Compound & Functional & Remark & Adatom–Rh bond length (shortest) at the most stable site [Å] & Height above the topmost atom of the clean surface at the most stable adsorption site [Å] & Bader charge q in the most favorable site [e] & Absolute value of the Hirshfeld-projected spin moment on the adatom, most stable site [μ_B] \\
\hline
Cu/Rh(111) (single Cu adatom, 0.25 ML O) & GGA-PBEsol & the added element's arrangement is assumed & 2.42 & 0.67 & 0.25 & 0.00 \\